tetragonal Hf2ScBaN4 [P4/nmm, #129] | r²SCAN | total magnetic moment per atom: 0.00 μB per atom
tetragonal CrMo4Ge3 [I4/mcm, #140] | r²SCAN | total magnetic moment per atom: 0.00 μB per atom
monoclinic Zr2O3Se [P21, #4] | r²SCAN | total magnetic moment per atom: 0.00 μB per atom
tetragonal NbAu2AgTe4 [P-42m, #111] | r²SCAN+rVV10 | total magnetic moment per atom: 0.00 μB per atom
La3Nb2N6 [I4/mmm] | r²SCAN | total magnetic moment per atom: 0.00 μB per atom
rhombohedral PdCo9Ni4Y26Si13I25 [R3, #146] | r²SCAN (remark: the magnetic order is undecided) | total magnetic moment per atom: 0.07 μB per atom
orthorhombic HfAl3ScY2CaO12 [Ibca, #73] | r²SCAN | total magnetic moment per atom: 0.00 μB per atom
cubic Mn3CdTe4 [P-43m, #215] | r²SCAN+rVV10 | total magnetic moment per atom: 0.00 μB per atom
trigonal Zr4SiC2N3 [P3m1, #156] | r²SCAN | total magnetic moment per atom: 0.00 μB per atom
orthorhombic MgNa2I2Br2 [Cmmm, #65] | r²SCAN+rVV10 | total magnetic moment per atom: 0.00 μB per atom
monoclinic Rh2CrTe4 [C2/m, #12] | r²SCAN | total magnetic moment per atom: 0.00 μB per atom
trigonal Ta4TeSe7S [P3m1, #156] | r²SCAN+D4 | total magnetic moment per atom: 0.00 μB per atom
monoclinic CrCa16Cs15I16Br32 [Cm, #8] | r²SCAN0 (remark: the magnetic order is undecided) | total magnetic moment per atom: 0.06 μB per atom
MnP-type tungsten monophosphide | r²SCAN | total magnetic moment per atom: 0.00 μB per atom
rhombohedral SnLa3N [R-3m, #166] | r²SCAN (remark: the magnetic order is undecided) | total magnetic moment per atom: 0.09 μB per atom
Ca4Cu3Ga [Pmc21] | r²SCAN | total magnetic moment per atom: 0.00 μB per atom
InTi2N2 [P4/nmm] | r²SCAN | total magnetic moment per atom: 0.00 μB per atom
orthorhombic Nb2BC [Cmcm, #63] | r²SCAN | total magnetic moment per atom: 0.00 μB per atom
monoclinic HfZrO4 (hafnium zirconate) [P2/c, #13] | r²SCAN | total magnetic moment per atom: 0.00 μB per atom
monoclinic NbNiO4 [C2/m, #12] | r²SCAN (remark: the magnetic order is undecided) | total magnetic moment per atom: 0.17 μB per atom
KTa14Nb4Se4 [P4/mmm] | r²SCAN | total magnetic moment per atom: 0.00 μB per atom
monoclinic Bi5TlB10O24 [Pm, #6] | HSE06+D3 | total magnetic moment per atom: 0.00 μB per atom
rhombohedral MgB2N2 [R-3m, #166] | r²SCAN | total magnetic moment per atom: 0.00 μB per atom
LiBC [Cmce] | r²SCAN | total magnetic moment per atom: 0.00 μB per atom